Computed values

compound & case & theory & remark & solution energy at the most stable site (per atom, from diamond) [eV] \\
\hline
one carbon atom introduced into the amorphous Ti42Si8N50 structure & mean of the supercells, without zero-point correction & RPBE on rescaled r²SCAN geometries & not checked against measurements; a site's energy may be too low, if the glass itself settled; a learned potential made the glass & -0.31 \\